DFT results

HSE06 on r2SCAN geometries predicts that a Ga atom (bonded to 3 O; to 4 O without the defect; 1.74 Å from the defect) at an O vacancy (charge 0; the missing O was bonded to 2 In and 1 Ga; nearest metals In at 1.7 Å, Ga at 1.7 Å, In at 1.8 Å, Zn at 3.4 Å and In at 3.8 Å) in amorphous InGaZnO4 of low density (4.75 g/cm³) (remark: such values missed their lab check; a learned potential made the glass) has a C_Q (e²qQ/h) of ⁷¹Ga of 22.3 MHz.